Simulation summary

- CH₃C(O)N* → CH₃CO* + N* on Ni(111): r2SCAN+rVV10//rev-vdW-DF2 (remark: the same calculation in rev-vdW-DF2 missed its lab check) activation barrier relative to the adsorbed reactant 1.18 eV
- MoOCl₃_ads → MoCl₃_ads + O_ads on silicon-terminated Mo₃Si(110): rev-vdW-DF2 (remark: this method missed its lab check; the barrier may be too low, as DFT didn't follow the whole path) activation barrier relative to the adsorbed reactant 0.72 eV, apparent activation energy relative to the gas-phase reactant -2.52 eV
- SiHCH₂CHCH₂* → CH₂CHCH₂* + SiH* reaction on silicon-terminated MnP-type RhSi(011) (axes b < a < c): optB88-vdW//rev-vdW-DF2 (remark: the same calculation in rev-vdW-DF2 missed its lab check) activation barrier relative to the adsorbed reactant 0.46 eV
- the reaction NH2* → NH* + H* on Al/Ni-terminated NiAl(110): RPBE//rev-vdW-DF2 activation barrier relative to the adsorbed reactant 1.09 eV
- CH₃CH* -> CH₂CH* + H* on δ-Ni₂Si(100) with Ni termination, in the b < a < c setting: rev-vdW-DF2 (remark: this method missed its lab check) activation barrier relative to the adsorbed reactant 0.31 eV
- reaction Ta((CH3)3CN)(N(CH3)2)3* → Ta(CH3C(CH2)(CH3)N)(N(CH3)2)3* + H* on Si-terminated TaSi2(10-12): rev-vdW-DF2 (remark: this method missed its lab check) activation barrier relative to the adsorbed reactant 1.42 eV, apparent activation energy relative to the gas-phase reactant -0.88 eV
- reaction Al(CH2CHCH2)(N(CH3)2)* → Al(N(CH3)2)* + CH2CHCH2* on Al/Rh-terminated RhAl(110): r2SCAN+rVV10//rev-vdW-DF2 (remark: the same calculation in rev-vdW-DF2 missed its lab check) activation barrier relative to the adsorbed reactant 0.67 eV
- the reaction SiClOH* → SiOH* + Cl* on Ru/Si-terminated CsCl-type RuSi(110): optB88-vdW//rev-vdW-DF2 (remark: the same calculation in rev-vdW-DF2 missed its lab check) activation barrier relative to the adsorbed reactant 0.60 eV
- the reaction SiH3SiHSiH3* → SiH3SiH* + SiH3* on Si-terminated IrSi(011) (axes b < a < c): optB88-vdW//rev-vdW-DF2 (remark: the same calculation in rev-vdW-DF2 missed its lab check; an adsorbate has partly split) activation barrier relative to the adsorbed reactant 0.62 eV
- reaction Cu(hfac)(cod)* → Cu(CF3C(O)CC(CF3)O)(cod)* + H* on Cu(111), cod: 1,5-cyclooctadiene, hfac: hexafluoroacetylacetonate: RPBE//rev-vdW-DF2 (remark: only an estimate, as no saddle converged; the reactant is unbound in this method, so this means little) activation barrier relative to the adsorbed reactant 2.05 eV
- dissociation of adsorbed Sc(C₂H₅)Cl₂ into adsorbed Sc(C₂H₄)Cl₂ and H on the Al/Sc-terminated Al₃Sc(111) surface: RPBE//rev-vdW-DF2 (remark: the barrier may be too low, as DFT didn't follow the whole path) activation barrier relative to the adsorbed reactant 0.79 eV
- splitting of HCOOH* into co-products HCO* and OH* on the (110) face of tungsten: rev-vdW-DF2 (remark: this method missed its lab check) activation barrier relative to the adsorbed reactant 0.24 eV, apparent activation energy relative to the gas-phase reactant -1.57 eV
- MoO(CH₂CHCH₂)* → Mo(CH₂CHCH₂)* + O* on Mo(110): optB88-vdW//rev-vdW-DF2 (remark: the same calculation in rev-vdW-DF2 missed its lab check) activation barrier relative to the adsorbed reactant 0.84 eV
- CHNH₂_ads → CNH₂_ads + H_ads on aluminum-terminated Al₃Ta(110): r2SCAN+rVV10//rev-vdW-DF2 (remark: the same calculation in rev-vdW-DF2 missed its lab check) activation barrier relative to the adsorbed reactant 0.99 eV
- dissociation of adsorbed SiCl₂CH₂CHCH₂ into adsorbed SiClCH₂CHCH₂ and Cl on the Co/Si-terminated CoSi(100) surface: rev-vdW-DF2 (remark: this method missed its lab check) activation barrier relative to the adsorbed reactant 0.24 eV
- the reaction CO2* → CO* + O* on Ir(111) precovered with 5.8 CO per nm², 1.03 nm² cell: rev-vdW-DF2 (remark: this method missed its lab check on clean surfaces' barriers) activation barrier relative to the adsorbed reactant 0.74 eV, activation energy of the reverse reaction from the separately adsorbed products 1.22 eV, apparent activation energy relative to the gas-phase reactant 0.52 eV, coverage-induced shift of the transition-state energy from its clean-surface value, both relative to the gas phase 0.21 eV